Computed values

Task: estimate the r2SCAN+rVV10 result for Ba1 F4 Ge1 (#12).
Answer: calculated excess of a free layer's least direct gap over its band gap 0.20 eV, depth of a free layer's highest filled level below the vacuum's 6.72 eV, step in the vacuum level across a free layer 0.00 eV, calculated excess of a free layer's band gap over the crystal's 0.80 eV and net moment of a free layer 0 μB per nm²

Q: What does r2SCAN+rVV10 give for C1 Cl2 Cr2 (#164)?
A: The calculated excess of a free layer's least direct gap over its band gap is 0.04 eV, the depth of a free layer's highest filled level below the vacuum's is 5.64 eV, the step in the vacuum level across a free layer is 0.00 eV, the calculated excess of a free layer's band gap over the crystal's is 0.09 eV and the net moment of a free layer is 0 μB per nm².

Task: estimate the r2SCAN+rVV10 result for P2 S6 Zn2 (#2).
Answer: calculated excess of a free layer's least direct gap over its band gap 0.14 eV, depth of a free layer's highest filled level below the vacuum's 6.70 eV, step in the vacuum level across a free layer 0.00 eV, calculated excess of a free layer's band gap over the crystal's 0.38 eV and net moment of a free layer 0 μB per nm²

Task: estimate the r2SCAN+rVV10 result for SnPO3F (Cc).
Answer: calculated excess of a free layer's least direct gap over its band gap 0.00 eV, depth of a free layer's highest filled level below the vacuum's 6.93 eV, step in the vacuum level across a free layer 0.00 eV, calculated excess of a free layer's band gap over the crystal's 0.44 eV and net moment of a free layer 0 μB per nm²